Computed values

formula, symmetry, case, method, remark, result
amorphous oxide with a metal composition of In:Ga:Zn = 2:3:1, -, "O atom (neighbours Ga at 2.01 Å (which has 5 O), Ga at 2.03 Å (5 O), In at 2.10 Å (5 O), In at 2.39 Å (6 O)), quenched sample no. 8, free of defects, convolved with a 1 eV broadening function, energies calibrated on the observed peak of ZnO", r2SCAN with a full core hole, not checked against measurements; a learned potential made the glass, "O K-edge XANES peak height (absolute cross section, peak 1 of 4) 1.21 Mb; absolute height of the 2nd of 4 peaks in the oxygen K-edge absorption spectrum 0.74 Mb; O K-edge NEXAFS cross section at the 3rd of 4 maxima 0.66 Mb; O K-edge XAS intensity at the top of peak 4 of 4 (as a cross section) 0.42 Mb"
a single Mn adatom at a B step (with a triangular microfacet) of Ir(111), -, -, transition-state theory on PBEsol with r2SCAN+rVV10's prefactor, "the same calculation in r2SCAN+rVV10 missed its lab check on barriers; the prefactor is assumed, and may be tenfold off", Γ_ex per path for step descent at 25 °C 0.0010 s⁻¹; Γ_ex per path for step descent at 100 °C 1.3 s⁻¹; Γ_ex per path for step descent at 250 °C 4200 s⁻¹; Γ_ex per path for step descent at 400 °C 370000 s⁻¹
HfZrO4, Pc, "vacancy of O next to a vacancy of O, on the O site with 2 Hf + 1 Zr neighbours at a mean 2.11 Å and the O site with 2 Hf + 2 Zr neighbours at a mean 2.19 Å, net spin 1 μB at charge -1 and 0 μB at charge -2, in a metastable form at charge -1", DD-r2SCAN + one-dimensional multiphonon theory with HSE06 coupling, "one charge is never the lowest (negative U); such values missed their lab check badly, and real capture can be far faster", "direct non-radiative multiphonon capture cross-section for electrons at room temperature, defect initially in charge state -1 3.8e-16 cm²"
O-deficient orthorhombic Pca2_1 HfO₂ with uncompensated vacancies on 3.12% of the O sites, -, "(111) film, biaxial strain of +2%, Hf₃₂O₆₂ cell, homogeneous reversal via Pbcm in which oxygen passes through the cation planes", r2SCAN+rVV10, not checked against measurements, ferroelectric switching barrier 170.5 meV per formula unit; E_reversed − E_initial (dopants fixed in place) 0.0 meV per formula unit; P_s = ΔP/2 along the c axis 70.2 μC cm⁻²; out-of-plane component of the spontaneous polarization (P_s) 40.1 μC cm⁻²
α-Ga₂O₃ (R-3c) doped with Al on 3.12% of the Ga sites (1.3×10²¹ cm⁻³), -, "periodic dopants in charge state q = 0, undoped lattice parameters from r2SCAN, w/o SOC", TASK on r2SCAN geometries, not checked against measurements, number of free carriers per dopant atom in the host bands 0.00
cubic Sc₂O₃, -, "hydrogen interstitial neighboring a missing oxygen atom, charge +1, C1 symmetry, local vibrational mode: the highest of 3", r2SCAN meta-GGA, the H fills the vacancy, deuterium isotopic shift Δν in the harmonic approximation (D substituted for the defect H) -322.8 cm^-1; ratio of harmonic wavenumbers before and after replacing the H atom in the defect with deuterium 1.390
As substituting for Ga in free-standing monolayer GaSe, -, -, r2SCAN+rVV10, -, lowest-energy charge state for a mid-gap Fermi level 0.00 e
Si–Ge bond cleavage in Si(OH)₃-GeH₃ (SiGe cluster model) by HF₂⁻ and NH₄⁺ in aqueous solution, -, "3 additional explicit water molecules, 1 M preassociated etchant, associative pathway", LC-ωPBE-D3(BJ)/SMD//B3LYP-D4, this method missed its lab check, Gibbs energy ΔG of the post-reactive complex relative to the reactants at infinite separation (25 °C) -81.8 kJ mol⁻¹
"HfO₂ (amorphous, 6.7 surface OH per nm²)", -, "N atom (in C6H19AlN3; bonded to 2 C and Al, and to Hf of the surface) of reacted Al(NMe2)3 (turned into C6H19AlN3 (with H from the slab, on Hf and O)), coverage 0.84 × 10¹⁴ cm⁻²", r2SCAN ΔSCF on r2SCAN+rVV10 geometries, "not checked against measurements; one small patch, and a learned potential made the glass; other products may be lower", N 1s BE shift referenced to N with 2 C and one Al as bonded neighbours in Al(NMe2)3 vapour 0.17 eV; initial-state part of the N 1s shift (relative to N bonded to 2 C and Al in gaseous Al(NMe2)3) 1.19 eV; final-state (screening) part of the N 1s shift (relative to N bonded to 2 C and Al in gaseous Al(NMe2)3) -1.02 eV
"Hf(OH)₃–OHf(OH)₃ + H2O (aqueous Hf–O cleavage, HfO₂ cluster model)", -, "hydrolyzed in pure water, 6 more waters included explicitly", PBE0-D3(BJ)/SMD//B3LYP-D4, "this method missed its lab check; includes the metal's uptake of water; the metal may hold too few waters; forms with a further bridge, which can be much lower, were left out", Gibbs free energy of the reactant complex relative to the separated reactants at 25 °C -99.8 kJ mol⁻¹; Gibbs free energy of activation for Hf–O bond cleavage at 25 °C relative to the separated reactants -48.3 kJ mol⁻¹; Gibbs energy ΔG of the post-reactive complex relative to the reactants at infinite separation (25 °C) -77.8 kJ mol⁻¹
MgO, Fm-3m, "Cr on Mg's site, net spin 3 μB at charge +1 and 4 μB at charge 0", HISS, such values missed their lab check, Franck–Condon relaxation energy in charge state +1 after a vertical transition from charge state 0 1.75 eV; Huang–Rhys factor S for relaxation in charge state +1 from the geometry of charge state 0 24; effective vibrational energy ħΩ of the charge +1 state along the +1/0 configuration coordinate 68 meV; Franck–Condon relaxation energy in charge state 0 after a vertical transition from charge state +1 1.88 eV; Huang–Rhys factor S for relaxation in charge state 0 from the geometry of charge state +1 26; effective vibrational energy ħΩ of the charge 0 state along the +1/0 configuration coordinate 67 meV
a shorted capacitor of wurtzite Al0.67Sc0.33N (0001) between Mo(110) electrodes, -, "8 cation planes thick, ordered alloy with zigzag chains of the rarer cation, bcc Mo strained to fit the film, single domain, with 1/3 F added for each outermost cation at its top interface, polarized toward the top interface", TASK on r2SCAN+rVV10 geometries, the same calculation in HSE06 missed its lab check, electron Schottky barrier height with polarization pointing away from the interface 1.34 eV; electron barrier height for polarization directed toward the interface 1.74 eV; hole barrier Φ_h at the interface with negative bound polarization charge 2.63 eV; φ_Bp at the interface where P points from the film into the electrode 2.23 eV